{"formula": "Li5Al3V2O10", "sg": "C2/m", "xc": "constrained RPA (on PBEsol's bands without spin)", "partially screened Coulomb interaction U of the frontier d bands (cRPA) [eV]": 4.3, "Hund's exchange JH of the frontier d bands from constrained RPA [eV]": 0.44, "correlation strength U/W of the frontier d bands from constrained RPA": 3.95, "energy cost of moving an electron between two ions divided by the hopping broadening of its orbitals": 2.34}
{"formula": "VMoO5", "sg": "P4/n", "case": "bands: r2scan", "xc": "constrained RPA (on r2SCAN's bands without spin)", "partially screened Coulomb interaction U of the frontier d bands (cRPA) [eV]": 2.0, "correlation strength U/W of the frontier d bands from constrained RPA": 2.37, "energy cost of moving an electron between two ions divided by the hopping broadening of its orbitals": 2.31}
{"formula": "KTiF4", "sg": "P4/mmm", "case": "bands: r2scan", "xc": "constrained RPA (on r2SCAN's bands without spin)", "partially screened Coulomb interaction U of the frontier d bands (cRPA) [eV]": 7.8, "Hund's exchange JH of the frontier d bands from constrained RPA [eV]": 0.51, "correlation strength U/W of the frontier d bands from constrained RPA": 5.17, "energy cost of moving an electron between two ions divided by the hopping broadening of its orbitals": 5.35}
{"formula": "TbCrO4", "sg": "P21/c", "case": "bands: r2scan", "xc": "constrained RPA (on r2SCAN's bands without spin)", "partially screened Coulomb interaction U of the frontier d bands (cRPA) [eV]": 3.5, "Hund's exchange JH of the frontier d bands from constrained RPA [eV]": 0.39, "correlation strength U/W of the frontier d bands from constrained RPA": 5.51, "energy cost of moving an electron between two ions divided by the hopping broadening of its orbitals": 4.78}
{"formula": "NbF4", "sg": "I4/mmm", "case": "bands: r2scan", "xc": "constrained RPA (on r2SCAN's bands without spin)", "partially screened Coulomb interaction U of the frontier d bands (cRPA) [eV]": 5.4, "correlation strength U/W of the frontier d bands from constrained RPA": 2.57, "energy cost of moving an electron between two ions divided by the hopping broadening of its orbitals": 2.63}
{"formula": "Li2GaCrO4", "sg": "P2/c", "xc": "constrained RPA (on PBEsol's bands without spin)", "partially screened Coulomb interaction U of the frontier d bands (cRPA) [eV]": 4.0, "Hund's exchange JH of the frontier d bands from constrained RPA [eV]": 0.47, "correlation strength U/W of the frontier d bands from constrained RPA": 3.90, "energy cost of moving an electron between two ions divided by the hopping broadening of its orbitals": 4.22}
{"formula": "NaCrSi2O6", "sg": "C2/c", "xc": "constrained RPA (on PBEsol's bands without spin)", "partially screened Coulomb interaction U of the frontier d bands (cRPA) [eV]": 4.3, "Hund's exchange JH of the frontier d bands from constrained RPA [eV]": 0.48, "correlation strength U/W of the frontier d bands from constrained RPA": 8.17, "energy cost of moving an electron between two ions divided by the hopping broadening of its orbitals": 9.38}
{"formula": "NaLaTc2O6", "sg": "Pmn21", "case": "bands: pbesol", "xc": "constrained RPA (on PBEsol's bands without spin)", "partially screened Coulomb interaction U of the frontier d bands (cRPA) [eV]": 2.3, "Hund's exchange JH of the frontier d bands from constrained RPA [eV]": 0.26, "correlation strength U/W of the frontier d bands from constrained RPA": 0.73, "energy cost of moving an electron between two ions divided by the hopping broadening of its orbitals": 1.05}
{"formula": "PbCuF6", "sg": "P-1", "xc": "constrained RPA (on PBEsol's bands without spin)", "partially screened Coulomb interaction U of the frontier d bands (cRPA) [eV]": 3.6, "Hund's exchange JH of the frontier d bands from constrained RPA [eV]": 0.53, "correlation strength U/W of the frontier d bands from constrained RPA": 5.26, "energy cost of moving an electron between two ions divided by the hopping broadening of its orbitals": 3.87}
{"formula": "KCuGaF6", "sg": "P4mm", "case": "bands: r2scan", "xc": "constrained RPA (on r2SCAN's bands without spin)", "partially screened Coulomb interaction U of the frontier d bands (cRPA) [eV]": 5.5, "Hund's exchange JH of the frontier d bands from constrained RPA [eV]": 0.63, "correlation strength U/W of the frontier d bands from constrained RPA": 2.52, "energy cost of moving an electron between two ions divided by the hopping broadening of its orbitals": 3.27}
{"formula": "MgNiO2", "sg": "P4/mmm", "xc": "constrained RPA (on PBEsol's bands without spin)", "partially screened Coulomb interaction U of the frontier d bands (cRPA) [eV]": 5.8, "Hund's exchange JH of the frontier d bands from constrained RPA [eV]": 0.59, "correlation strength U/W of the frontier d bands from constrained RPA": 1.49, "energy cost of moving an electron between two ions divided by the hopping broadening of its orbitals": 2.79}
{"formula": "VO2", "sg": "P4/nmm", "case": "bands: r2scan", "xc": "constrained RPA (on r2SCAN's bands without spin)", "partially screened Coulomb interaction U of the frontier d bands (cRPA) [eV]": 3.5, "correlation strength U/W of the frontier d bands from constrained RPA": 1.64, "energy cost of moving an electron between two ions divided by the hopping broadening of its orbitals": 1.76}
{"formula": "spinel Li2MnCl4", "xc": "constrained RPA (on PBEsol's bands without spin)", "partially screened Coulomb interaction U of the frontier d bands (cRPA) [eV]": 4.7, "Hund's exchange JH of the frontier d bands from constrained RPA [eV]": 0.47, "correlation strength U/W of the frontier d bands from constrained RPA": 7.97, "energy cost of moving an electron between two ions divided by the hopping broadening of its orbitals": 17.23}
{"formula": "Cu(OH)F", "sg": "P21", "xc": "constrained RPA (on PBEsol's bands without spin)", "partially screened Coulomb interaction U of the frontier d bands (cRPA) [eV]": 1.8, "correlation strength U/W of the frontier d bands from constrained RPA": 1.24, "energy cost of moving an electron between two ions divided by the hopping broadening of its orbitals": 1.47}
{"formula": "CsVBr3", "sg": "P63/mmc", "case": "bands: r2scan", "xc": "constrained RPA (on r2SCAN's bands without spin)", "partially screened Coulomb interaction U of the frontier d bands (cRPA) [eV]": 4.2, "Hund's exchange JH of the frontier d bands from constrained RPA [eV]": 0.43, "correlation strength U/W of the frontier d bands from constrained RPA": 1.93, "energy cost of moving an electron between two ions divided by the hopping broadening of its orbitals": 3.73}
{"formula": "K2MgCrF6", "sg": "P4/mmm", "case": "bands: r2scan", "xc": "constrained RPA (on r2SCAN's bands without spin)", "partially screened Coulomb interaction U of the frontier d bands (cRPA) [eV]": 8.0, "Hund's exchange JH of the frontier d bands from constrained RPA [eV]": 0.54, "correlation strength U/W of the frontier d bands from constrained RPA": 2.01, "energy cost of moving an electron between two ions divided by the hopping broadening of its orbitals": 4.74}
{"formula": "TiCl3", "sg": "P-1", "case": "bands: r2scan", "xc": "constrained RPA (on r2SCAN's bands without spin)", "partially screened Coulomb interaction U of the frontier d bands (cRPA) [eV]": 4.4, "Hund's exchange JH of the frontier d bands from constrained RPA [eV]": 0.42, "correlation strength U/W of the frontier d bands from constrained RPA": 5.55, "energy cost of moving an electron between two ions divided by the hopping broadening of its orbitals": 3.72}